DFT results

PBEsol gives diffusion of the pair of substitutional Cu and a vacancy on N sites along the Σ5 (310)[001] symmetric tilt grain boundary in rock-salt TiN (remark: not checked against measurements) a point-defect segregation energy from bulk TiN (negative if exothermic) of -4.42 eV.